{"formula": "germanium (0 0 1) surface", "case": "H-passivated thin film, t = 8.5 Å", "xc": "PBEsol", "nucleus-to-nucleus film thickness excluding hydrogen atoms [Å]": 7.009, "d_min (non-H atoms only) [Å]": 2.442}
{"formula": "SnSiGe2 (11-20) surface", "sg": "R3m, #160", "case": "H-passivated thin film, t = 6.3 Å", "xc": "PBE", "nucleus-to-nucleus film thickness excluding hydrogen atoms [Å]": 4.326, "d_min (non-H atoms only) [Å]": 2.418}
{"formula": "4H-SiC", "sg": "P63mc", "case": "(10-10) surface, 10.7 Å film, hydrogen-capped", "xc": "PBE", "nucleus-to-nucleus film thickness excluding hydrogen atoms [Å]": 9.793, "d_min (non-H atoms only) [Å]": 1.882}
{"formula": "SnGeSi (11-20) surface", "sg": "P3m1, #156", "case": "H-passivated thin film, t = 8.3 Å", "xc": "PBEsol", "nucleus-to-nucleus film thickness excluding hydrogen atoms [Å]": 6.412, "d_min (non-H atoms only) [Å]": 2.388}
{"formula": "α-tin (0 0 1) surface", "sg": "Fd-3m, #227", "case": "H-passivated thin film, t = 9.8 Å", "xc": "PBEsol", "nucleus-to-nucleus film thickness excluding hydrogen atoms [Å]": 8.045, "d_min (non-H atoms only) [Å]": 2.807}
{"formula": "SiGe", "sg": "R-3m", "case": "(11-20) surface, 5.9 Å film, hydrogen-capped", "xc": "PBE", "nucleus-to-nucleus film thickness excluding hydrogen atoms [Å]": 3.915, "d_min (non-H atoms only) [Å]": 2.354}
{"formula": "SnGeSi4 (0 1 0) surface", "sg": "Cm, #8", "case": "H-passivated thin film, t = 4.0 Å", "xc": "PBEsol", "nucleus-to-nucleus film thickness excluding hydrogen atoms [Å]": 2.356, "d_min (non-H atoms only) [Å]": 2.340}
{"formula": "SnGe2 (11-20) surface", "sg": "P3m1, #156", "case": "H-passivated thin film, t = 6.4 Å", "xc": "PBE", "nucleus-to-nucleus film thickness excluding hydrogen atoms [Å]": 4.359, "d_min (non-H atoms only) [Å]": 2.476}
{"formula": "SnGe (11-20) surface", "sg": "R-3m, #166", "case": "H-passivated thin film, t = 6.5 Å", "xc": "PBEsol", "nucleus-to-nucleus film thickness excluding hydrogen atoms [Å]": 4.543, "d_min (non-H atoms only) [Å]": 2.469}
{"formula": "silicon (0 0 1) surface", "case": "H-passivated thin film, t = 8.2 Å", "xc": "r2SCAN", "nucleus-to-nucleus film thickness excluding hydrogen atoms [Å]": 6.743, "d_min (non-H atoms only) [Å]": 2.341}
{"formula": "Ge2Si3 (1 0 0) surface", "sg": "C2/m, #12", "case": "H-passivated thin film, t = 5.7 Å", "xc": "PBE", "nucleus-to-nucleus film thickness excluding hydrogen atoms [Å]": 4.556, "d_min (non-H atoms only) [Å]": 2.354}
{"formula": "GeSi5 (1 0 0) surface", "sg": "I-4m2, #119", "case": "H-passivated thin film, t = 3.9 Å", "xc": "PBEsol", "nucleus-to-nucleus film thickness excluding hydrogen atoms [Å]": 1.945, "d_min (non-H atoms only) [Å]": 2.341}
{"formula": "Ge3Si (10-10) surface", "sg": "P6_3mc, #186", "case": "H-passivated thin film, t = 13.7 Å", "xc": "PBEsol", "nucleus-to-nucleus film thickness excluding hydrogen atoms [Å]": 12.57, "d_min (non-H atoms only) [Å]": 2.390}